Computed values

formula, symmetry, system, theory, remark, result
3C-SiC, -, "Sc-on-Si substitution (Sc_Si), total magnetization (μB): 1 for q = 0, 0 for q = -1", HISS, such values missed their lab check, "Franck–Condon relaxation energy in charge state 0 after a vertical transition from charge state -1 0.52 eV; mean number of phonons emitted (Huang–Rhys factor) on relaxing in charge state 0 from the charge -1 geometry 9.1; effective phonon energy ħΩ in charge state 0, along the 0/-1 configuration coordinate 53 meV; Franck–Condon relaxation energy in charge state -1 after a vertical transition from charge state 0 0.57 eV; mean number of phonons emitted (Huang–Rhys factor) on relaxing in charge state -1 from the charge 0 geometry 9.7; effective phonon energy ħΩ in charge state -1, along the 0/-1 configuration coordinate 54 meV"
monoclinic HfO2, P2_1/c, "W-on-Hf substitution next to a missing O atom (W_Hf–v_O), 3-fold Hf-coordinated O site, mean distance 2.08 Å, total magnetic moment 2 μB for q = -2 and 1 μB for q = -3", HSE06, the spin is unsure; such values missed their lab check, "Franck–Condon relaxation energy in charge state -2 after a vertical transition from charge state -3 0.78 eV; mean number of phonons emitted (Huang–Rhys factor) on relaxing in charge state -2 from the charge -3 geometry 22; effective phonon energy ħΩ in charge state -2, along the -2/-3 configuration coordinate 27 meV; Franck–Condon relaxation energy in charge state -3 after a vertical transition from charge state -2 0.77 eV; mean number of phonons emitted (Huang–Rhys factor) on relaxing in charge state -3 from the charge -2 geometry 21; effective phonon energy ħΩ in charge state -3, along the -2/-3 configuration coordinate 28 meV"
beta-Ga2O3, C2/m, "Hf-on-Ga substitution next to a missing Ga atom (Hf_Ga–v_Ga), at Ga sites with 4 O neighbors (average 1.84 Å) and 4 O neighbors (average 1.84 Å), spin moment 2 μB in the 0 charge state and 1 μB in the -1 charge state", HISS, it has rearranged away from the named sites; one charge is never the lowest (negative U); such values missed their lab check, "Franck–Condon relaxation energy in charge state 0 after a vertical transition from charge state -1 1.43 eV; mean number of phonons emitted (Huang–Rhys factor) on relaxing in charge state 0 from the charge -1 geometry 37; effective phonon energy ħΩ in charge state 0, along the 0/-1 configuration coordinate 34 meV; Franck–Condon relaxation energy in charge state -1 after a vertical transition from charge state 0 1.45 eV; mean number of phonons emitted (Huang–Rhys factor) on relaxing in charge state -1 from the charge 0 geometry 35; effective phonon energy ħΩ in charge state -1, along the 0/-1 configuration coordinate 37 meV"
quartz (SiO2), P3_221, "F-on-O substitution next to a H interstitial defect (F_O–H_i), total magnetization (μB): 1 for q = +1, 0 for q = 0", HSE06, one charge is never the lowest (negative U); such values missed their lab check, Franck–Condon relaxation energy in charge state 0 after a vertical transition from charge state +1 4.00 eV